clean beta-phase Si₃N₄(0001) substrate after Si₂Cl₆ adsorption, non-dissociative adsorption, θ = 0.67 nm⁻²; HSE06-D3//r2SCAN+rVV10 (remark: not checked against measurements; partly dissociated, with a bond stretched by over 18%; the surface is metastable, as it has a lower form; at best metastable, as a reacted form is lower in r2SCAN+rVV10); adsorption energy, negative when adsorption is favourable -4.45 eV
aniline adsorbed on bare α-Al2O3(1-102), coverage 0.82 per nm², intact; ωB97M-V//r2SCAN+rVV10; adsorption energy, negative when adsorption is favourable -2.08 eV
IrCp(CO)2 adsorbed on Ir(211) precovered with 1.6 (Cp) per nm², A = 1.82 nm²; r2SCAN+rVV10//rev-vdW-DF2 (remark: the same calculation in rev-vdW-DF2 missed its lab check on clean surfaces); surface binding energy of the adsorbate, E_b (negative if bound) -5.16 eV
H2O adsorbed on Si/Ti-terminated Ti5Si3(0001); r2SCAN+rVV10//rev-vdW-DF2 (remark: the same calculation in rev-vdW-DF2 missed its lab check; run without spin, with rev-vdW-DF2's change with spin added; the program warned about an electronic state); surface binding energy of the adsorbate, E_b (negative if bound) -1.03 eV
SiBrI₃/Mo₅Si₃(110) (Si-terminated); rev-vdW-DF2 (remark: this method missed its lab check); surface binding energy of the adsorbate, E_b (negative if bound) -2.60 eV; energy of formation from HBr(g), SiH₄(g), HI(g) and H₂(g) -5.34 eV
Ru(CO)5 adsorbed on Ru(0001) precovered with 5.0 O per nm², 1.59 nm² cell; RPBE//rev-vdW-DF2 (remark: the same calculation in rev-vdW-DF2 missed its lab check on clean surfaces; a ligand is bound by another atom than usual; an adsorbed state may be short-lived); surface binding energy of the adsorbate, E_b (negative if bound) -1.12 eV
SiHCl3 adsorbed on Si-terminated Mo3Si(110) precovered with 3.0 CO per nm², 1.35 nm² cell; optB88-vdW//rev-vdW-DF2 (remark: the same calculation in rev-vdW-DF2 missed its lab check on clean surfaces); surface binding energy of the adsorbate, E_b (negative if bound) -0.66 eV; weakening of adsorption relative to the clean surface (positive if weaker) -0.10 eV
SiF₂ adsorbed on the clean m-ZrO₂(-111) surface, non-dissociative adsorption, θ = 0.75 nm⁻²; rev-vdW-DF2//r2SCAN+rVV10 (remark: not checked against measurements; electrons probably enter the slab's conduction band, so it's sensitive to the cell and method; a bond of the surface opens); adsorption energy, negative when adsorption is favourable -1.03 eV
Al(C2H5)3 adsorbed on Al-terminated RuAl(100) precovered with 2.5 (EtCp) per nm², 1.61 nm² cell; optB88-vdW//rev-vdW-DF2 (remark: the same calculation in rev-vdW-DF2 missed its lab check on clean surfaces); surface binding energy of the adsorbate, E_b (negative if bound) -1.01 eV
atomic Cl adsorbed on Al/Cu-terminated θ-CuAl2(101); r2SCAN+rVV10//rev-vdW-DF2 (remark: the same calculation in rev-vdW-DF2 missed its lab check); surface binding energy of the adsorbate, E_b (negative if bound) -3.99 eV; E_f (vs. HCl(g), H₂(g)) -1.72 eV
Si₃H₈ on F-covered, Si-terminated TiSi₂(111) (C54 phase, F coverage 13.2 nm⁻²), A = 1.36 nm²; optB88-vdW//rev-vdW-DF2 (remark: the same calculation in rev-vdW-DF2 missed its lab check on clean surfaces; the surface itself rearranges; the layer rearranges into a lower form than its reference; it may split as it lands; the layer has a lower arrangement that the search missed; the search may have missed a lower arrangement of the layer; may include a further rebuilding of the surface; the layer is metastable); surface binding energy of the adsorbate, E_b (negative if bound) -0.56 eV
Si3H8 adsorbed on Si-terminated CoSi2(111) precovered with 1.3 iPr-amd per nm², 1.49 nm² cell, iPr-amd: N,N'-diisopropylacetamidinate; optB88-vdW//rev-vdW-DF2 (remark: the same calculation in rev-vdW-DF2 missed its lab check on clean surfaces); surface binding energy of the adsorbate, E_b (negative if bound) -0.56 eV
acetic acid adsorbed on a free monolayer of MoSe2, non-dissociative adsorption, θ = 0.66 nm⁻²; HSE06-D3//r2SCAN+rVV10 (remark: not checked against measurements); adsorption energy, negative when adsorption is favourable -0.39 eV
atomic Cl adsorbed on Al/Co-terminated CoAl(110) precovered with 5.5 P per nm², 0.91 nm² cell; r2SCAN+rVV10//rev-vdW-DF2 (remark: the same calculation in rev-vdW-DF2 missed its lab check on clean surfaces; the energy of spin polarization is rev-vdW-DF2's; the slab's lower magnetic state isn't used); surface binding energy of the adsorbate, E_b (negative if bound) -2.94 eV; weakening of adsorption relative to the clean surface (positive if weaker) 1.05 eV
Hf(NMe2)4 adsorbed on hydroxylated MgO(111), with 13.1 bridging OH per nm², non-dissociative adsorption, θ = 1.09 nm⁻²; rev-vdW-DF2//r2SCAN+rVV10 (remark: not checked against measurements); adsorption energy, negative when adsorption is favourable -0.82 eV
SiH₂I₂* on Si-terminated RhSi(011) (MnP prototype, b < a < c) at a preadsorbed Cl coverage of 8.8 nm⁻², A = 1.58 nm²; rev-vdW-DF2 (remark: this method missed its lab check on clean surfaces); surface binding energy of the adsorbate, E_b (negative if bound) -0.72 eV